Computed values

Q: What does B3LYP-D4/C-PCM give for third intermediate, HF2⁻(aq) cleavage of Si-N in SiF3-N(SiH3)2 (Si₃N₄ cluster) (2 further explicit waters, etchant at 1 mol/L, associative path; at this point: adduct)?
A: The length of the Si–N bond to the leaving group is 2.003 Å.

Task: estimate the harmonic transition-state theory on r2SCAN+rVV10//rev-vdW-DF2 result for the reaction Rh(Me-amd)(CO)2* → Rh(CO)2* + Me-amd* on Rh(111) precovered with 10.2 O per nm² (1.57 nm² cell, Me-amd: N,N'-dimethylacetamidinate) (remark: the same calculation in rev-vdW-DF2 missed its lab check on clean surfaces' barriers; DFT didn't follow the whole path; the slab's lower magnetic state isn't used; may be too fast, as any rise to the separated fragments isn't counted).
Answer: log10 kf(200 °C) in s⁻¹ 1.5, log10 kf(300 °C) in s⁻¹ 3.5, log10 kf(400 °C) in s⁻¹ 4.9 and log10 of the reactive uptake coefficient at 300 °C, excluding site blocking by the layer 0.0

Task: estimate the r2SCAN+rVV10 result for layered hexagonal (held flat) ZnO with Cd on 8.33% of the cation sites (clamped to the wurtzite phase's (0001) plane at +3% biaxial strain, one quasi-random Zn44Cd4O48 cell).
Answer: volume per cation site 22.66 Å3, ratio of the c to the a lattice parameter 1.387 and (σxx + σyy)/2 with z along the plane normal, tensile positive -7.8 GPa

Q: What does ωB97M-V without VV10//ωB97X-D3(BJ) give for gaseous La(iPr-fmd)3 (name: tris(N,N'-diisopropylformamidinato)lanthanum) (remark: not checked against measurements)?
A: The isotropic static electronic polarizability is 52.4 Å3.

Task: estimate the r2SCAN result for an O atom (bonded to 2 In and 1 Zn; 3.18 Å from the defect) at an O vacancy (charge +2; the missing O was bonded to 3 In; nearest metals In at 2.3 Å, In at 2.5 Å, In at 3.2 Å, In at 3.6 Å and In at 3.7 Å) in amorphous indium zinc oxide with an atomic In:Zn ratio of 5:1 (remark: such values missed their lab check; a learned potential made the glass; includes a lasting rearrangement of the glass).
Answer: nuclear quadrupole coupling constant C_Q of ¹⁷O 3.54 MHz and EFG asymmetry parameter η 0.50

Q: What does B3LYP-D4/C-PCM give for the third transition state in the aqueous oxidation of the Si-H bond of Si(SiH3)2(OH)-H (a cluster model of silicon) by peracetic acid with HF (3 further explicit waters, etchant at 1 mol/L, its parts already together, multistep oxidation; at this point: H-O forms, Si-H breaks, O-O breaks and 3 H transfers)?
A: The length of the Si–H bond to the leaving group is 1.591 Å and the modulus of the imaginary frequency ωi is 575 cm-1.

Task: estimate the G0W0@ωB97X-D3(BJ)//ωB97X-D3(BJ) result for gaseous RuH2(CO)3 (name: tricarbonyldihydridoruthenium) (remark: not checked against measurements).
Answer: ionisation energy of occupied level 1, counted from the highest, degenerate levels grouped 9.3 eV, ionisation energy of occupied level 2, counted from the highest, degenerate levels grouped 9.6 eV, ionisation energy of occupied level 3, counted from the highest, degenerate levels grouped 9.9 eV, ionisation energy of occupied level 4, counted from the highest, degenerate levels grouped 10.6 eV, ionisation energy of occupied level 5, counted from the highest, degenerate levels grouped 12.2 eV and ionisation energy of occupied level 6, counted from the highest, degenerate levels grouped 14.6 eV

Q: What does ωB97M-V/C-PCM//B3LYP-D4 give for F⁻ attack on a SiH2(GeH3)-OH cluster representing SiGe with Si–O bond rupture in aqueous medium (3 extra explicit H2O, [etchant] = 1 M, associative pathway) (remark: this method missed its lab check; the change with temperature is unreliable; rough, as its top isn't a saddle)?
A: The log10 of the Eyring rate constant per bond (s⁻¹) at 80 °C and 1 M etchant is -1.9.

Task: estimate the HSE06 result for an O vacancy near the interface of Hf0.5Zr0.5O2 on SiO2 on Si(001) (interface 4 between the lower (001) face of Si and amorphous SiO2, 2.6 Å into the SiO2, 2 Si nearest neighbours) (remark: one site in one model; includes a wider rearrangement of the stack; not converged with the cell's size; this method missed its lab check).
Answer: defect level (+2/0) above EV of silicon 0.02 eV, thermodynamic transition level (+2/0), energy below the conduction band minimum of Si 1.11 eV, +2/0 trap level above the valence band edge of amorphous Hf0.5Zr0.5O2 3.30 eV, CTL (+2/0) depth below the a-Hf0.5Zr0.5O2 CBM 2.00 eV, +2/0 trap level above the valence band edge of amorphous SiO2 3.83 eV and CTL (+2/0) depth below the a-SiO2 CBM 3.64 eV

Q: What does rev-vdW-DF2 give for the band of the symmetric C-H stretch of CH3 bonded to O (2 modes per cell) at the reacting site after the step N-H* + Si(nPr)(OMe)3 → N-Si(nPr)(OMe)2* + MeOH on β-Si3N4(0001) with 6.0 NH2/nm² and 6.0 NH/nm² (1.5 nm² surface cell) (remark: not checked against measurements; the product may have lower forms)?
A: The infrared intensity per cell for polarization perpendicular to the surface is 28 km/mol.

Q: What does r2SCAN+rVV10 give for the etch step (*Si)Si(OH)3 + H(g) → *Si• + SiH(OH)3(g) (H• breaking the last Si-Si back bond) on Si(111) with a monolayer of H (one on each outermost Si atom) (cell area 1.15 nm²) (remark: a state is metallic, and so sensitive to the k-mesh)?
A: The Si-H distance at the transition state (a bond that the reaction forms) is 1.81 Å, the TS bond distance of the Si–Si bond cleaved in the reaction is 2.38 Å and the ν_imag(TS) (lower bound) is 444 cm-1.

Task: estimate the r2SCAN result for the Co-P complex formed by replacing two Cu atoms with one Co and one P in cubic Cu in Fm-3m, no. 225 (periodic simulation cell of 108 sites) (remark: this method missed its lab check on indium's pairs in Cu and Ag; a lower filling of the d orbitals may be missing).
Answer: binding energy (most stable structure identified, positive for attraction and negative for repulsion) 0.009 eV